DFT results

HSE06 on r2SCAN+rVV10 geometries gives Zr_Hf at the 180° domain wall on (010) in polar orthorhombic Hf₀.₅Zr₀.₅O₂ (space group Pca2_1) (tetragonal pattern preserved, polar layers aligned, layered cation ordering alternating along c, charge state 0, defect at (0, 0, 0) in the nonpolar parent cell, one defect per 53 Å² of wall area, wall motion with O remaining inside its cation tetrahedron) (remark: not checked against measurements) a migration barrier for the domain-wall step through the defect, easier direction of 0.105 eV, a domain-wall step barrier through the defect, harder direction of 0.124 eV, an overall migration barrier of the domain wall past the defect in the easier direction of 0.165 eV, a maximum cumulative energy rise as the domain wall passes the defect, harder direction of 0.166 eV and a domain-wall motion barrier without the defect, for the same wall area of 0.145 eV. HSE06 on r2SCAN+rVV10 geometries predicts that an O–H⁺ bonded proton at the (100)-plane 180° domain wall in Pca2₁ orthorhombic HfO₂ (with the tetragonal pattern reversed and the polar layers in register, charge +1, defect at (0.25, 0.75, 0.25) of the non-polar parent's cell, 3-fold O site, one defect per 51 Å² of wall, wall moving with oxygen crossing the cation plane) (remark: not checked against measurements; uncorrected for its images' field, which can attract the wall) has a migration barrier for the domain-wall step through the defect, easier direction of 0.006 eV, a domain-wall step barrier through the defect, harder direction of 0.234 eV, an overall migration barrier of the domain wall past the defect in the easier direction of 0.484 eV and a maximum cumulative energy rise as the domain wall passes the defect, harder direction of 0.489 eV. r2SCAN on r2SCAN+rVV10 geometries predicts that Zr in place of Al at the 180° domain wall on (10-10) in wurtzite AlN (the zigzag inversion boundary IDB*, charge +1, one defect per 93 Å² of wall, wall moving held flat) (remark: not checked against measurements; uncorrected for its images' field, which can attract the wall) has a migration barrier for the domain-wall step through the defect, easier direction of 2.838 eV, a domain-wall step barrier through the defect, harder direction of 2.845 eV, an overall migration barrier of the domain wall past the defect in the easier direction of 3.180 eV and a maximum cumulative energy rise as the domain wall passes the defect, harder direction of 3.187 eV. r2SCAN+rVV10 gives Mg in place of Ti at the 180° domain wall on (100) in tetragonal PbTiO3 (with a and b clamped to SrTiO3, charge -2, defect at (0.5, 0.5, 0.5) of the non-polar parent's cell, one defect per 65 Å² of wall, wall moving held flat) (remark: not checked against measurements; uncorrected for its images' field, which can attract the wall) a migration barrier for the domain-wall step through the defect, easier direction of 0.174 eV, a domain-wall step barrier through the defect, harder direction of 0.174 eV, an overall migration barrier of the domain wall past the defect in the easier direction of 0.503 eV and a maximum cumulative energy rise as the domain wall passes the defect, harder direction of 0.504 eV. HSE06 on r2SCAN+rVV10 geometries gives Ba in place of Pb at the 180° domain wall on (100) in tetragonal PbTiO3 (with a and b clamped to SrTiO3, charge 0, defect at (0, 0, 0) of the non-polar parent's cell, one defect per 65 Å² of wall, wall moving held flat) (remark: not checked against measurements; may not be converged with the cell's length) a migration barrier for the domain-wall step through the defect, easier direction of 0.325 eV, a domain-wall step barrier through the defect, harder direction of 0.475 eV, an overall migration barrier of the domain wall past the defect in the easier direction of 0.586 eV, a maximum cumulative energy rise as the domain wall passes the defect, harder direction of 0.588 eV and a domain-wall motion barrier without the defect, for the same wall area of 0.402 eV. r2SCAN+rVV10 predicts that an oxygen vacancy point defect sitting on the 180° wall between polar domains, wall plane (101̄0), in ZnO with the wurtzite (B4) structure (zigzag-type IDB*, defect charge state +2, defect coverage of one per 201 Å² of wall, planar wall displacement) (remark: not checked against measurements; uncorrected for its images' field, which can attract the wall) has a migration barrier for the domain-wall step through the defect, easier direction of 2.110 eV, a domain-wall step barrier through the defect, harder direction of 2.592 eV, an overall migration barrier of the domain wall past the defect in the easier direction of 3.238 eV and a maximum cumulative energy rise as the domain wall passes the defect, harder direction of 3.242 eV. r2SCAN on r2SCAN+rVV10 geometries predicts that Ti_Hf at the 180° domain wall on (100) in polar orthorhombic HfO₂ (space group Pca2_1) (with the tetragonal pattern reversed and the polar layers in register, charge 0, defect at (0, 0, 0) of the non-polar parent's cell, one defect per 51 Å² of wall, wall moving with oxygen crossing the cation plane) (remark: not checked against measurements) has a migration barrier for the domain-wall step through the defect, easier direction of 0.019 eV, a domain-wall step barrier through the defect, harder direction of 0.135 eV, an overall migration barrier of the domain wall past the defect in the easier direction of 0.229 eV, a maximum cumulative energy rise as the domain wall passes the defect, harder direction of 0.262 eV and a domain-wall motion barrier without the defect, for the same wall area of 0.090 eV. HSE06 on r2SCAN+rVV10 geometries predicts that vanadium on the niobium sublattice at the 180-degree (112̄0) domain wall in R3c-phase LiNbO₃ (for the Y wall, with a charge-0 defect at (0, 0, 0) in rhombohedral coordinates of the non-polar parent and a wall defect density of 1 per 82 Å²) (remark: not checked against measurements) has a migration barrier for the domain-wall step through the defect, easier direction of 0.391 eV, a domain-wall step barrier through the defect, harder direction of 0.392 eV, an overall migration barrier of the domain wall past the defect in the easier direction of 0.525 eV, a maximum cumulative energy rise as the domain wall passes the defect, harder direction of 0.527 eV and a domain-wall motion barrier without the defect, for the same wall area of 0.219 eV. r2SCAN on r2SCAN+rVV10 geometries predicts that Y in place of Al at the 180° domain wall on (21-30) in wurtzite AlN (an IDB* with a kink every 2½ cells, whose step moves those kinks, charge 0, one defect per 82 Å² of wall) (remark: not checked against measurements) has a migration barrier for the domain-wall step through the defect, easier direction of 0.805 eV, a domain-wall step barrier through the defect, harder direction of 0.837 eV, an overall migration barrier of the domain wall past the defect in the easier direction of 1.178 eV, a maximum cumulative energy rise as the domain wall passes the defect, harder direction of 1.189 eV and a domain-wall motion barrier without the defect, for the same wall area of 1.027 eV. r2SCAN+rVV10 predicts that a hydrogen ion (H⁺, N–H bonded) at a wurtzite AlN 180° DW (wall plane (101̄0)) (zigzag-type IDB*, defect charge state +1, defect coverage of one per 185 Å² of wall, planar wall displacement) (remark: not checked against measurements; the path didn't fully converge; uncorrected for its images' field, which can attract the wall) has a migration barrier for the domain-wall step through the defect, easier direction of 5.055 eV, a domain-wall step barrier through the defect, harder direction of 5.798 eV, an overall migration barrier of the domain wall past the defect in the easier direction of 6.593 eV and a maximum cumulative energy rise as the domain wall passes the defect, harder direction of 6.693 eV. r2SCAN+rVV10 predicts that wurtzite AlN with a pair of Sc atoms on Al sites at the 180° domain wall on (101̄0) (zigzag IDB*, defect charge 0 e, positions (0.333, 0.667, 0) and (0.333, -0.333, 0) in fractions of the non-polar parent unit cell, 1 defect/93 Å² of domain wall, wall constrained to stay flat while moving) (remark: not checked against measurements) has a migration barrier for the domain-wall step through the defect, easier direction of 2.979 eV, a domain-wall step barrier through the defect, harder direction of 3.180 eV, an overall migration barrier of the domain wall past the defect in the easier direction of 3.209 eV, a maximum cumulative energy rise as the domain wall passes the defect, harder direction of 3.249 eV and a domain-wall motion barrier without the defect, for the same wall area of 3.109 eV. PBEsol on r2SCAN+rVV10 geometries gives zirconium substituting for titanium at the 180-degree domain wall on (100) in tetragonal PbTiO₃ (a and b locked to those of SrTiO₃, defect with q = 0 at (0.5, 0.5, 0.5) (non-polar parent cell, fractional), A_wall = 145 Å² per defect, flat-wall switching path) (remark: not checked against measurements) a migration barrier for the domain-wall step through the defect, easier direction of 0.616 eV, a domain-wall step barrier through the defect, harder direction of 0.617 eV, an overall migration barrier of the domain wall past the defect in the easier direction of 0.828 eV, a maximum cumulative energy rise as the domain wall passes the defect, harder direction of 0.829 eV and a domain-wall motion barrier without the defect, for the same wall area of 0.756 eV. r2SCAN on r2SCAN+rVV10 geometries predicts that carbon substituting for nitrogen at the 180-degree domain wall on (213̄0) in wurtzite AlN (IDB*, kink density 1 per 2.5 cells, wall displacement via kink migration, charge -1, wall coverage one defect per 82 Å²) (remark: not checked against measurements; uncorrected for its images' field, which can attract the wall) has a migration barrier for the domain-wall step through the defect, easier direction of 0.885 eV, a domain-wall step barrier through the defect, harder direction of 0.885 eV, an overall migration barrier of the domain wall past the defect in the easier direction of 1.102 eV and a maximum cumulative energy rise as the domain wall passes the defect, harder direction of 1.116 eV. PBEsol on r2SCAN+rVV10 geometries gives Y_Hf at the 180° domain wall on (010) in polar orthorhombic HfO₂ (space group Pca2_1) (with the tetragonal pattern reversed and the polar layers in register, which is locally Pbca, at +1% biaxial strain across the polar axis, charge -1, defect at (0, 0, 0) of the non-polar parent's cell, one defect per 53 Å² of wall, wall moving with oxygen crossing the cation plane) (remark: not checked against measurements; uncorrected for its images' field, which can attract the wall) a migration barrier for the domain-wall step through the defect, easier direction of 0.912 eV, a domain-wall step barrier through the defect, harder direction of 0.938 eV, an overall migration barrier of the domain wall past the defect in the easier direction of 0.912 eV and a maximum cumulative energy rise as the domain wall passes the defect, harder direction of 0.938 eV. HSE06 on r2SCAN+rVV10 geometries predicts that aluminum substituting for titanium at the 180-degree domain wall on (100) in tetragonal BaTiO₃ (a and b locked to those of SrTiO₃, defect with q = -1 at (0.5, 0.5, 0.5) (non-polar parent cell, fractional), A_wall = 65 Å² per defect, flat-wall switching path) (remark: not checked against measurements; uncorrected for its images' field, which can attract the wall; may not be converged with the cell's length) has a migration barrier for the domain-wall step through the defect, easier direction of 0.270 eV, a domain-wall step barrier through the defect, harder direction of 0.271 eV, an overall migration barrier of the domain wall past the defect in the easier direction of 0.421 eV and a maximum cumulative energy rise as the domain wall passes the defect, harder direction of 0.422 eV. LDA on r2SCAN+rVV10 geometries gives nitrogen substituting for oxygen at the 180-degree domain wall on (100) in tetragonal PbTiO₃ (a and b locked to those of SrTiO₃, defect with q = -1 at (0.5, 0.5, 0) (non-polar parent cell, fractional), A_wall = 65 Å² per defect, flat-wall switching path) (remark: not checked against measurements; uncorrected for its images' field, which can attract the wall; may not be converged with the cell's length) a migration barrier for the domain-wall step through the defect, easier direction of 0.253 eV, a domain-wall step barrier through the defect, harder direction of 0.253 eV, an overall migration barrier of the domain wall past the defect in the easier direction of 0.521 eV and a maximum cumulative energy rise as the domain wall passes the defect, harder direction of 0.523 eV.